Q: What does ωB97M-V//ωB97X-D3(BJ) give for dissociative ionization of gaseous SbF₅ into SbF₄ + F⁺ + 2 e⁻ by electron impact (remark: not checked against measurements)?
A: The thermochemical threshold energy at 0 K is 21.57 eV.

Q: What does PBEsol ΔSCF on r²SCAN+rVV10 geometries give for a surface Al atom (bonded to 6 Ru and 3 Al, and to 2 Si of the adsorbate; level with the adsorbate-free surface's top heavy atom) beside reacted trisilylamine (split into H4NSi3 (on Al and Ru) and 5 × H (on Ru)) on clean (110)-oriented RuAl surface (coverage 1.00 per nm²) (remark: its lab check passed, but had no case like this; its calibration, in a metal, may not carry over; other products may be lower)?
A: The core-level Al 2p3/2 binding energy (from the Fermi level, calibrated to one measured line) is 72.21 eV.

Task: estimate the DD-RSH-CAM result for Naᵢ in CuAu-ordered GaAlAs₂ (P4̄m2) (an ordered alloy) (remark: a lower state may be missing; the carriers may be the host's own; a further charge may be stable; this method missed its lab check).
Answer: only stable charge 1 e

Task: estimate the DFT (r2SCAN) result for O vacancy in amorphous In–Ga–O with a cation ratio In:Ga of 2:1 (180-atom sample no. 3, Fermi level at the conduction band minimum, against ½O2) (remark: a learned potential made the glass; not checked against measurements).
Answer: formation energy at the most stable site (charge +2) 1.17 eV and formation energy at the most stable site (charge 0) 2.15 eV